Simulation summary

According to PBE+D3(BJ), NbMo2WS8 [P-6m2] has an average volume per atom of 17.6 A^3/atom.
At the PBE+U level, Gd6Ag23Ge [Fm-3m] shows a lattice constant a of 13.56 Å.